{"compound": "anatase TiO2 with 2 Al for Ti and 1 O vacancy in 16 formula units", "system": "one quasi-random cell, stress-free, space group P1, the ideal anatase cell's axes a ≤ b", "method": "r2SCAN+rVV10", "remark": "this method missed its lab check", "c-axis soft-mode contribution normalized to the c-axis ionic dielectric constant": 0.15}